Relaxed structures from a DFT study of the gas-phase reaction CoCp(CO)2 + Si(OH)(OSiH3)3 → Co(OH)(CO)2 + Si(OSiH3)3(cyclo[CHCHCHCHCH]); second reactant: a molecular model of a lone silanol, surface modeled: silica

They can include metastable forms and fragments. Learned potentials proposed many of the starting structures.

A free molecule (2 C, 1 Co, 1 H and 3 O atoms, triplet), relaxed in ωB97X-D3(BJ):
7
pbc="F F F"
Co -0.186 0.006 0.21
C 1.342 1.086 -0.033
O 2.247 1.763 -0.145
C 0.118 -1.367 -1.049
O 0.263 -2.214 -1.791
O -1.477 0.129 1.465
H -2.306 0.597 1.343

A free molecule (2 C, 1 Co, 1 H and 3 O atoms, singlet), relaxed in ωB97X-D3(BJ):
7
pbc="F F F"
Co -0.329 -0.116 0.044
C 0.582 1.226 -0.787
O 1.124 2.062 -1.334
C 0.937 -0.412 1.324
O 1.717 -0.619 2.125
O -1.938 -0.726 -0.358
H -2.092 -1.414 -1.013

The reactants' complex (7 C, 1 Co, 15 H, 6 O and 4 Si atoms, singlet), relaxed in ωB97X-D3(BJ):
33
pbc="F F F"
Co 0.859 0.958 1.873
C 0.399 -0.009 3.676
H 1.066 -0.679 4.217
C -0.506 -0.396 2.619
H -0.642 -1.408 2.241
C -1.214 0.754 2.18
H -1.989 0.785 1.415
C -0.678 1.865 2.895
H -0.981 2.905 2.774
C 0.287 1.383 3.852
H 0.852 1.998 4.552
C 1.603 2.397 1.2
O 2.08 3.349 0.787
C 1.895 -0.16 1.01
O 2.562 -0.915 0.468
O -0.755 0.942 -1.091
H -0.335 1.081 -0.224
Si -0.452 -0.489 -1.808
O -0.542 -1.691 -0.718
Si 0.069 -3.197 -0.489
H 1.315 -3.392 -1.267
H -0.94 -4.207 -0.895
H 0.354 -3.357 0.961
O 1.022 -0.54 -2.48
Si 2.235 0.504 -2.843
H 3.452 -0.289 -3.136
H 2.497 1.408 -1.693
H 1.872 1.323 -4.027
O -1.565 -0.687 -2.966
Si -3.105 -0.168 -3.21
H -3.106 1.229 -3.71
H -3.728 -1.058 -4.22
H -3.88 -0.238 -1.944

The reactants' complex (7 C, 1 Co, 15 H, 6 O and 4 Si atoms, singlet), relaxed in ωB97X-D3(BJ):
33
pbc="F F F"
Co 0.777 0.861 -2.285
C -1.152 0.168 -1.98
H -1.414 -0.665 -1.328
C -0.811 0.062 -3.381
H -0.773 -0.864 -3.953
C -0.527 1.356 -3.864
H -0.224 1.621 -4.876
C -0.65 2.26 -2.753
H -0.478 3.336 -2.793
C -1.1 1.533 -1.606
H -1.322 1.943 -0.622
C 2.151 1.946 -2.212
O 3.033 2.673 -2.18
C 1.7 -0.566 -1.853
O 2.281 -1.51 -1.574
O 1.011 0.921 1.044
H 0.975 1.085 0.086
Si -0.041 -0.157 1.649
O -1.566 0.402 1.561
Si -3.034 -0.333 1.644
H -4.035 0.681 2.052
H -3.004 -1.443 2.63
H -3.402 -0.878 0.311
O 0.388 -0.412 3.191
Si 1.616 0.11 4.157
H 2.926 -0.261 3.567
H 1.456 -0.559 5.472
H 1.545 1.581 4.334
O -0.023 -1.579 0.85
Si 0.756 -3.006 1.122
H 0.083 -3.743 2.222
H 0.685 -3.804 -0.124
H 2.173 -2.758 1.492

An intermediate (7 C, 1 Co, 15 H, 6 O and 4 Si atoms, singlet), relaxed in ωB97X-D3(BJ):
33
pbc="F F F"
Co 1.648 1.495 -0.713
C -0.176 2.093 0.045
H -0.354 2.296 1.103
C -0.772 0.912 -0.695
H -1.855 1.031 -0.88
C 0.052 1.068 -1.956
H 0.083 0.323 -2.753
C 0.482 2.406 -2.122
H 0.91 2.85 -3.022
C 0.338 3.054 -0.857
H 0.636 4.078 -0.626
C 2.727 2.243 0.554
O 3.353 2.725 1.366
C 3 1.083 -1.848
O 3.797 0.807 -2.609
O 1.347 -0.249 0.218
H 1.837 -0.985 -0.161
Si -0.486 -0.758 0.194
O -2.13 -1.248 0.125
Si -3.174 -1.572 1.336
H -3.469 -0.359 2.15
H -2.695 -2.646 2.246
H -4.451 -2.027 0.72
O -0.452 -0.72 1.86
Si 0.786 -0.444 2.896
H 0.231 -0.596 4.267
H 1.309 0.947 2.788
H 1.91 -1.403 2.748
O 0.04 -2.073 -0.698
Si -0.928 -3.281 -1.265
H -1.645 -4.013 -0.192
H -1.89 -2.796 -2.287
H -0.008 -4.244 -1.934
